First-principles data

Compound	Symmetry	Functional	ΔHf [eV/atom]
In2Ga3As2Bi3	Imm2, orthorhombic	r2SCAN meta-GGA	-0.14